Computed values

Q: What does transition-state theory on ωB97M(2)//PBE0-D3(BJ) give for the gas-phase reaction Sn(NEt2)2 → Sn(NHEt)(NEt2) + C2H4 (remark: not checked against measurements)?
A: The log10(k∞/s⁻¹) at 200 °C is -15.3, the log10(k∞/s⁻¹) at 300 °C is -10.3 and the log10(k∞/s⁻¹) at 400 °C is -6.7.

Q: What does transition-state theory on ωB97M-V//PBE0-D3(BJ) give for the gas-phase reaction HfCp(OiPr)3 → HfCpH(OiPr)2 + Me2CO (remark: not checked against measurements; the saddle lies below the separated products)?
A: The log10(k∞/s⁻¹) at 200 °C is -7.8, the log10(k∞/s⁻¹) at 300 °C is -4.0 and the log10(k∞/s⁻¹) at 400 °C is -1.4.

Q: What does transition-state theory on r2SCAN-D4//ωB97M-V give for the gas-phase reaction BMe2Et → BHMe2 + C2H4 (remark: not checked against measurements; the saddle lies below the separated products)?
A: The log10(k∞/s⁻¹) at 200 °C is -3.8, the log10(k∞/s⁻¹) at 300 °C is -0.9 and the log10(k∞/s⁻¹) at 400 °C is 1.0.

Q: What does transition-state theory on r2SCAN-D4//PBE0-D3(BJ) give for the gas-phase reaction Hf(NEt2)4 → Hf(NHEt)(NEt2)3 + C2H4 (remark: not checked against measurements)?
A: The log10(k∞/s⁻¹) at 200 °C is -15.6, the log10(k∞/s⁻¹) at 300 °C is -10.6 and the log10(k∞/s⁻¹) at 400 °C is -7.1.

Task: estimate the transition-state theory on PBE0-D3(BJ) result for the gas-phase reaction ZnMe(NHtBu) → ZnMe(NH2) + Me2C=CH2 (remark: not checked against measurements).
Answer: log10(k∞/s⁻¹) at 200 °C -15.6, log10(k∞/s⁻¹) at 300 °C -10.6 and log10(k∞/s⁻¹) at 400 °C -7.0

Task: estimate the transition-state theory on ωB97M-V//PBE0-D3(BJ) result for the gas-phase reaction V(OMe)4 → VH(OMe)3 + HCHO (remark: not checked against measurements; the saddle lies below the separated products).
Answer: log10(k∞/s⁻¹) at 200 °C -10.6, log10(k∞/s⁻¹) at 300 °C -6.3 and log10(k∞/s⁻¹) at 400 °C -3.3

Q: What does transition-state theory on ωB97M(2)//PBE0-D3(BJ) give for the gas-phase reaction AsH2(hmds) → AsH + SiMe3(NHSiMe3) (hmds: bis(trimethylsilyl)amido) (remark: not checked against measurements; the products need a change of spin)?
A: The log10(k∞/s⁻¹) at 200 °C is -7.2, the log10(k∞/s⁻¹) at 300 °C is -3.6 and the log10(k∞/s⁻¹) at 400 °C is -1.1.

Task: estimate the transition-state theory on PBE0-D3(BJ) result for the gas-phase reaction ZnH(NHtBu) → Zn + tBuNH2 (remark: not checked against measurements).
Answer: log10(k∞/s⁻¹) at 200 °C -14.5, log10(k∞/s⁻¹) at 300 °C -9.6 and log10(k∞/s⁻¹) at 400 °C -6.2